We ran DFT (r2SCAN) on the Σ41 (338)[1-10] symmetric tilt grain boundary in bcc Ta (remark: may depend on the cell's size) and found that its shortest Ta-Ta distance is 2.54 Å.